{"compound": "Pd13Al2", "space_group": "#2", "system": "(1 1 3)-oriented surface", "method": "PBEsol", "E_surf [J m⁻²]": 1.6}
{"compound": "wolframite-type MgMoO4", "method": "HSE06", "net magnetization [μ_B/atom]": 0.0}